First-principles data

## O interstitial in amorphous Ga-Zn-O (Ga:Zn = 5:1), at a site where it rests at charge 0 as a peroxide ion, with O bonded to Ga at 1.90 Å, Ga at 2.23 Å, Zn at 2.36 Å, and O bonded to Ga at 1.96 Å, Ga at 2.08 Å
HSE06 results
remark: a learned potential made the glass; not checked against measurements, and a related check on crystals missed; a single hole may be bound too weakly; one site in one model; a lower form exists
(−/2−) defect level below the bottom of the conduction band: 2.18 eV
(−/2−) defect level above the top of the valence band: 1.45 eV

## hydroxylated monoclinic ZrO2(001), with 7.5 bridging OH per nm², etch step *Zr + *OH + HF(g) + NH3(g) → *Zr-F + H2O(g) + NH3(g) (HF turning OH into H2O, with NH3 as the proton's relay), 1.07 nm² cell
RPBE//r2SCAN+rVV10 results
remark: not checked against measurements; a higher saddle may lie on the way; a lower path may exist; the saddle covers only a later part of the step; the saddle covers only part of the step
reverse barrier height measured from the adsorbed product state: 0.08 eV

## reaction HI* → H* + I* on Ru(0001) precovered with 1.3 hfac per nm², 1.59 nm² cell, hfac: hexafluoroacetylacetonate
harmonic transition-state theory on RPBE//rev-vdW-DF2 results
remark: any barrier to entering the layer is left out; the saddle is mainly another motion than the bond's breaking
log10 of the reactive sticking probability at 300 °C, assuming no blocking by the layer: -1.2

## CH₂CCH₂O(a) → CH₂CCH₂(a) + O(a) on the Co(0001) facet
harmonic transition-state theory on RPBE//rev-vdW-DF2 results
decadic logarithm of the forward rate coefficient in s⁻¹ at 200 °C: 8.1
decadic logarithm of the forward rate coefficient in s⁻¹ at 300 °C: 8.9
decadic logarithm of the forward rate coefficient in s⁻¹ at 400 °C: 9.5

## CH₃ on NiAl(110) (Al/Ni termination) precovered by N,N′-dimethylacetamidinate at 3.0 per nm², 1.64 nm² cell, Me-amd: N,N'-dimethylacetamidinate
rev-vdW-DF2 results
net Bader charge of the adsorbate: -0.60 e
Δφ on adsorption: -0.07 eV
highest harmonic vibrational frequency of the adsorbate: 2953 cm⁻¹

## hydroxylated rutile SnO2(110), with 4.7 terminal OH and 4.7 bridging OH per nm², N atom (in C4H12N2Sn; bonded to 2 C and Sn) of the adsorbed product of the step O-H* + O-Sn(NMe2)3* → (O)2Sn(NMe2)2* + HNMe2 (earlier: Sn(NMe2)4 binds at O-H and loses NMe2 as HNMe2), coverage 0.78 per nm²
PBEsol ΔSCF on r2SCAN+rVV10 geometries results
remark: its lab check passed, but had no case like this; the product may have lower forms
N 1s BE (vs. E_vac of the adsorbate-free surface, one-point calibration to experiment): 403.76 eV

## a-Si₃N₄ surface at coverages of 4.3 nm⁻² for NH₂ and 4.3 nm⁻² for NH, N atom (bonded to 2 C and Zr, and to Si of the surface) of intact adsorbed ZrCp(NMe2)3, coverage 0.86 per nm²
HSE06 ΔSCF on r2SCAN+rVV10 geometries results
remark: not checked against measurements; one small patch, and a learned potential made the glass; the surface is metastable, as it has a lower form; partly dissociated, with a bond stretched by over 18%; a bond of the surface opens
N 1s CLS relative to gas-phase ZrCp(NMe2)3 reference (N bonded to 2 C and Zr, mean over 3 atoms): 0.72 eV

## 4H-silicon carbide [P6₃mc], defect pair of P incorporated on the C sublattice and a C-site vacancy (P_C–V_C), on the quasi-cubic site of C and the quasi-cubic site of C, net spin 0 μB at charge +3 and 1 μB at charge +2
r2SCAN results
remark: the pair isn't bound at some charges; from an extrapolated curve; such barriers missed their lab check, and real ones can be far lower
classical activation energy for electron capture at charge +3, from the CC diagram: 1.92 eV

## a-In–Ga–Zn–O with cation ratio In:Ga:Zn = 1:2:1, Ga atom (bonded to 4 O; 3.53 Å from the defect) at interstitial H (charge +1; as a hydroxyl; nearest metals Ga at 2.4 Å, Zn at 2.6 Å, Ga at 2.7 Å, Ga at 3.3 Å and In at 3.4 Å)
LAK on r2SCAN geometries results
remark: such values missed their lab check; a learned potential made the glass
⁷¹Ga quadrupolar coupling constant C_Q: 12.7 MHz

## second transition state in the aqueous oxidation of the Si-Ge bond of Si(GeH3)2(OH)-GeH3 (a cluster model of SiGe) by H2O2 with NH3, 3 further explicit waters, etchant at 1 mol/L, its parts already together, multistep oxidation; at this point: Ge-O forms, Si-Ge breaks, O-O breaks and H transfer
ωB97M-V/SMD//B3LYP-D4 results
WBI of the Si–Ge bond to the leaving group: 0.61
IAO charge on the central Si atom: 0.90 e
IAO partial charge of the leaving germanium atom: 0.09 e

## crystalline InGaZnO₄ (R3m) at a substitutional Ta doping level of 1.4×10²¹/cm³ (Zn-site fraction 11.1%), crystal with Ga and Zn in separate layers, periodic array of neutral dopants, at the undoped r2SCAN lattice, site symmetry m, no spin-orbit coupling
TASK on r2SCAN geometries results
remark: not checked against measurements; another form is close in energy, and other methods may prefer it
atom-projected weight of Ta at the conduction band edge E_C: 1.1 %
CBM spin splitting (minority − majority): 0.062 eV

## amorphous gallium-zinc oxide (1:1 Ga:Zn), O atom (bonded to 4 Zn; 2.55 Å from the defect) at an O vacancy holding one H (charge -1; as H on metal; the missing O was bonded to 2 Ga and 2 Zn; nearest metals Ga at 1.1 Å, Ga at 1.7 Å, Zn at 2.3 Å, Zn at 2.4 Å and Zn at 3.5 Å)
r2SCAN results
remark: not checked against measurements; a learned potential made the glass; metals trap two of the electrons; without the cell's charged background, about 0.2 eV higher per unit of positive charge; with the core hole its sign may differ
ΔE_B(O 1s, initial state) with respect to the pristine-film O average: -0.30 eV
initial-state O 1s core-level binding energy shift relative to the same atom in the defect-free structure: -0.05 eV